DFT results

SnSi3 (P-3m1); DFT-HSE06; volume 23.4 Å^3/atom
antiperovskite Mg3NAs, at 5 GPa; PBEsol0; computed min. direct gap 2.998 eV
NbPd6Sn (P4/mmm); MACE-MPA-0 (machine-learned potential); compression modulus 160 GPa
Rb2CdZnAs2 (P-6m2); DFT-PBEsol (remark: without LO-TO splitting); maximum zone-center phonon frequency (no LO-TO splitting) 218 1/cm
Sr2CuSi (Amm2); DFT-HSE06 (remark: doubtful: it includes the strain energy of another functional's geometry); ΔE_f -0.25 eV/atom
Sr2Ca2Bi2S (I4/mmm), -4.5% uniaxial strain along [001]; DFT-r2SCAN; ΔE vs. the undeformed cell 20.23 meV per atom; tension-positive uniaxial stress -4.466 GPa
LuTiGe4 (Amm2); DFT-PBEsol (remark: doubtful: it relaxed to a cell whose proportions differ from the given one's by over 8%); volume 17.4 Å^3/atom
ScO2 (C2/m); DFT-HSE06; lattice parameter a 6.552 angstrom; unit-cell parameter b 3.364 angstrom; c 5.742 angstrom; mass density 4.060 g/cm3; nearest-neighbor distance averaged over all atoms 1.882 angstrom; interaxial angle β in the conventional cell 95.73 deg
LaRuGe (P4/nmm); DFT-r2SCAN; ΔE_f -0.75 eV/atom
MgLaIrGe2 (I-4m2); DFT-HSE06; C33 196.3 GPa; C44 77.35 GPa; Hill-averaged Poisson ratio 0.257; longitudinal sound velocity v_l (polycrystalline) 4.772 km s⁻¹; transverse sound velocity v_t of the polycrystalline aggregate 2.729 km s⁻¹; Debye temperature from elastic wave velocities 335.3 K
CSi11 (P3m1); DFT-PBEsol; density of states within about 0.4 eV of the Fermi energy 0.092 states/eV per atom
Ag2Au (I4/mmm); DFT-PBEsol; computed VBM–CBM gap 0.00 eV
NiWO4 (P2/c); PBEsol+SOC (remark: not the ground state); magnetic moment per atom 0.33 μB per atom
TaNi2Al (Fm-3m), +1% biaxial strain in the (001) plane; PET-MAD-S 1.6 (machine-learned potential) (remark: without LO-TO splitting); maximum zone-center phonon frequency (no LO-TO splitting) 296 1/cm
Mg4Au4GaHg3 (P-43m); DFT-PBEsol; lowest zone-centre optic mode frequency (negative when imaginary) 43.44 1/cm
Rh2CuSi (Fm-3m); TM; ΔE_f -0.62 eV/atom